With r²SCAN, we obtain for a P dopant on an As site (P_As) (site 4 of 4) in In5Al2N3As4 [#160] (8.33% P) a density of states within about 0.4 eV of the Fermi level of 0.070 states/eV per atom.
Calculations on Zn substituting for Mg in Ca2Mg3Pd [R-3m] (16.7% Zn) with HSE12 yield a density of states within about 0.4 eV of the Fermi level of 0.419 states/eV per atom.
Calculations on Zr2CoPt [#26] with r²SCAN yield a density of states within about 0.4 eV of the Fermi level of 0.745 states/eV per atom, a shear modulus (Hill average) of 42.19 GPa, a Young's modulus (Hill average) of 116.5 GPa, a Poisson's ratio (Hill average) of 0.380, a longitudinal speed of sound in a polycrystal of 4.618 km/s and a transverse speed of sound in a polycrystal of 2.031 km/s.
Calculations on a neutral Ru vacancy (V_Ru) in Ti2Ru [#123] (24-atom cell) with r²SCAN yield a density of states within about 0.4 eV of the Fermi level of 0.904 states/eV per atom.
Calculations on a N dopant on an O site (N_O) (site 4 of 8) in HfTa2TiO8 [#8] (1 in 24) with r²SCAN yield a density of states within about 0.4 eV of the Fermi level of 0.195 states/eV per atom.
With HSE06, we obtain for a Pd dopant on a Ta site (Pd_Ta) in Ta2GaC MAX phase (1 in 16) a density of states within about 0.4 eV of the Fermi level of 0.297 states/eV per atom.
Calculations on a Ga dopant on an Al site (Ga_Al) in Cu7Al [#225] (1 in 4) with HSEsol yield a density of states within about 0.4 eV of the Fermi level of 0.211 states/eV per atom.
Calculations on PtNi2Cu3Al6 [#107] with HSE12s yield a density of states within about 0.4 eV of the Fermi level of 0.196 states/eV per atom, a shear modulus (Hill average) of 67.91 GPa, a Young's modulus (Hill average) of 176.4 GPa, an elastic constant C11 of 263.5 GPa, an elastic constant C12 of 49.44 GPa and an elastic constant C13 of 123.8 GPa.
With WC, we obtain for La2PtAuZn4 [#38] a density of states within about 0.4 eV of the Fermi level of 0.578 states/eV per atom.
Calculations on a Hf dopant on an Ag site (Hf_Ag) in Ti2Ag [#139] (1 in 9) with HISS yield a density of states within about 0.4 eV of the Fermi level of 0.470 states/eV per atom.
With PBEsol, we obtain for Sr2Zn4InAl3 [P-4m2] a density of states within about 0.4 eV of the Fermi level of 0.378 states/eV per atom.
With LDA, we obtain for CsCl-type IrAl a density of states within about 0.4 eV of the Fermi level of 0.374 states/eV per atom.
With SG4, we obtain for Pb substituting for Ca (13-fold site) in Ca4In2O [I41/amd] (1 in 16) a density of states within about 0.4 eV of the Fermi level of 0.382 states/eV per atom.
Calculations on a neutral Mo vacancy in MgMo2Si2 [P4/mbm] (30-atom cell) with PBEsol yield a density of states within about 0.4 eV of the Fermi level of 0.322 states/eV per atom.
Calculations on neutral Ar in an interstitial position (Ar_i) in Nb2GaN [#194] (32-atom cell) with HSE06 yield a density of states within about 0.4 eV of the Fermi level of 0.370 states/eV per atom.
Calculations on a N dopant on an O site (N_O) (site 2 of 2) in WV2O6 [#136] (8.33% N) with LAK yield a density of states within about 0.4 eV of the Fermi level of 0.250 states/eV per atom, a spin polarisation near the Fermi level of 99.90 %, a net spin moment of the cell of 7 μB and a largest spin moment on one atom of 1.784 μB.